| Crystal | Symmetry | System | Method | Remark | Result |
|---|---|---|---|---|---|
| Ba2Fe3O8 | P-1 | - | r²SCAN+U | - | mean Ba on-site force constant 98 N/m; mean Fe on-site force constant 380 N/m; mean O on-site force constant 178 N/m |
| triclinic cupric tungstate | - | - | r2SCAN meta-GGA | - | root-mean-square displacement of oxygen atoms along a at 298 K 0.083 Å; rms displacement of O along the b axis at 298 K 0.081 Å; r.m.s. amplitude of thermal vibration of O along the c-axis at T = 298 K 0.090 Å |
| BeZnGe2As4 | I-4 | - | r2SCAN meta-GGA | - | dimensionless Fröhlich coupling strength for electrons 0.077; electron-polaron binding energy Eb 2.6 meV; electron polaron mass 0.22 m₀; Fröhlich α (holes) 0.091; hole polaron binding energy 3.1 meV; mean longitudinal optical phonon energy 34 meV |
| NaEr(PO4)F | C2/m | conduction electrons | r²SCAN + spin-orbit coupling | - | maximum power factor divided by relaxation time at 300 K 2.9 ×10¹⁰ W/(m K² s); maximum power factor divided by relaxation time at 600 K 8.2 ×10¹⁰ W/(m K² s); maximum power factor divided by relaxation time at 900 K 15 ×10¹⁰ W/(m K² s) |
| Zr3TiS8 | R-3m | - | HSE06 hybrid DFT | - | electronic part of the relative permittivity (εel) 7.81; index of refraction (n) 2.80; optical birefringence 0.925; sub-bandgap reflectance 0.224; high-frequency polarizability α∞ 44.9 Å³ per formula unit |
| Cu2Al3 | P-3m1 | at 300 K | r2SCAN meta-GGA | metallic, and in good metals electrons carry most of the heat; the lattice part leaves out scattering by electrons, so may be too high | carrier thermal conductivity at 300 K according to the Wiedemann–Franz law 110 W/mK; a-axis phonon thermal conductivity κph 6.9 W/mK; lattice thermal conductivity along the b axis 6.9 W/mK; κL,c 7.8 W/mK |
| schafarzikite-type MnSb2O4 | - | - | r²SCAN+U and HSE06 | - | ωLO,max 705 cm^-1 |
| Ge3AsP2 | C2/m | - | r²SCAN+rVV10 | - | square root of the per-axis mean-square displacement (MSD) of Ge at 0 K 0.042 Å; square root of the per-axis mean-square displacement (MSD) of As at 0 K 0.043 Å; square root of the per-axis mean-square displacement (MSD) of P at 0 K 0.050 Å |